Computed values

- Cd6Sn2Se7Te (space group Pm): LDA energy of formation -0.42 eV/atom
- ordered W0.25Mo0.75S2 (space group Pmm2): vdW-DF-C09 (remark: doubtful: it includes the strain energy of another functional's geometry) energy of formation -1.26 eV/atom
- Rb4Pd3Ni3S8 (space group C2): SevenNet-0 (machine-learned potential) energy of formation -0.75 eV/atom
- Fe2IrNi2 (space group R-3m): MACE-MPA-0 (machine-learned potential) (remark: not the ground state) energy of formation 0.06 eV/atom
- CrNiC2O6 (space group R-3): PBE energy of formation -1.28 eV/atom
- iron palladium (space group Pm-3m): PBEsol (remark: not the ground state; doubtful: it includes the strain energy of another functional's geometry) energy of formation 0.10 eV/atom
- NbW2MoS8 (space group Pmm2): LDA energy of formation -1.19 eV/atom
- Sc2Ni2In (space group P4/mbm): PBE energy of formation -0.53 eV/atom
- PtLiSi (space group F-43m): PBEsol energy of formation -0.54 eV/atom
- Ba3Pb3Nb4S16 (space group C2/m): PBEsol energy of formation -1.03 eV/atom
- BiPO5 (space group Cc): r²SCAN+D3(BJ)-ATM energy of formation -1.55 eV/atom
- NbAl2 (space group Fm-3m): PBEsol energy of formation 0.48 eV/atom